Computed values

| crystal | system | method | remark | result |
|---|---|---|---|---|
| β-Si$_3$N$_4$(0001) terminated with 6.0 NH$_2$ and 6.0 NH groups per nm² | reaction Al-N-H* + TaCl5 → Al-N-TaCl4* + HCl (next cycle's ligand exchange; following N-H* + AlMe3 → N-AlMe2* + CH4 and then N-AlMe2* + NH3 → N-AlMe(NH2)* + CH4 and then N-AlMe(NH2)* + NH3 → N-Al(NH2)2* + CH4; the grafted Al is bonded to one N and two NH2 of the surface), 1.50 nm² cell | r²SCAN+rVV10 | this method missed its lab check on barriers; a higher saddle may lie on the way; other bonds change too | activation barrier (from the adsorbed state) 0.98 eV; overall barrier (largest rise from any state to a later one, desorption included) 1.26 eV |
| the aqueous oxidation of the Si-P bond of SiH2(OH)-PH2 (a cluster model of phosphorus-doped silicon) by peracetic acid | 3 further explicit waters, etchant at 1 mol/L, a second alternative to the lowest path found, multistep oxidation | ωB97M-V/SMD//B3LYP-D4 | this method missed its lab check | Gibbs energy barrier at 25 °C (largest rise from the reactants or any minimum reached first) 99.1 kJ/mol |
| CuCl(110) | reaction Cu* + Cl* + 2 NH3(g) → Cu vacancy + CuCl(NH3)2(g) at a top Cu atom (originally bonded to 3 Cl), 1.60 nm² cell | r²SCAN+rVV10 | not checked against measurements; the whole slab distorted, so it may not be the real surface | overall reaction energy per atom removed 0.66 eV |
| A-La$_2$O$_3$ | Hf–Sr defect pair ($\mathrm{Hf_{La}}$–$\mathrm{Sr_{La}}$), charge 0, on the O site with 4 La at 2.37 to 2.45 Å | r2SCAN meta-GGA | - | Bader charge of La (one atom 5.1 Å from the defect's centre) 2.09 e; Bader charge of O (one atom 5.2 Å from the defect's centre) -1.38 e; Bader charge of La (one atom 5.5 Å from the defect's centre) 2.09 e |
| thermal atomic layer deposition of Mo on Mo(111) from MoO$_2$Br$_2$ and H$_2$, with MoO$_2$Br$_2$ dosed first | doses: 10 Pa for 2 s then 100 Pa for 10 s, with 5 s purges | a mean-field microkinetic model on optB88-vdW//rev-vdW-DF2 (worse than guessing on published processes) | this model missed its lab check; a real surface may go on oxidising; self-limited growth, with solid MoO2 favoured | net Mo growth per cycle (300 °C) 0.36 atoms/nm²; net Mo growth per cycle (400 °C) 1.9 atoms/nm² |
| the first intermediate in the aqueous cleavage of the Si-O bond of SiF3-OSi(OH)3 (a cluster model of SiO2) by acid hydrolysis with H3O⁺ | 1 further explicit water, etchant at 1 mol/L, associative path; at this point: adduct | B3LYP-D4/C-PCM | - | Si-O distance (bond to the leaving group) 1.609 Å |
| aqueous cleavage of the Si-O bond of Si(OH)3-OSO2OH (a cluster model of SiO2 in sulfuric acid) by OH⁻ with N(CH3)4⁺ | 3 further explicit waters, etchant at 1 mol/L, its parts already together, associative path | LC-ωPBE-D3(BJ)/SMD//B3LYP-D4 | this method missed its lab check; the change with temperature is unreliable; rough, as its top isn't a saddle | log10 of the Eyring rate per bond in s⁻¹ (80 °C, 1 mol/L of preassociated etchant) 6.4 |
| F transfer to the surface (MoF$_6$* → MoF$_5$* + F*) on the Si-terminated (112) slab of tetragonal MoSi$_2$ with a preadsorbed Mo layer of 19.4 atoms nm⁻² | 1.24 nm² cell | RPBE//rev-vdW-DF2 | further bonds break past the saddle | energy of the transition state relative to the gas-phase reactant -3.90 eV |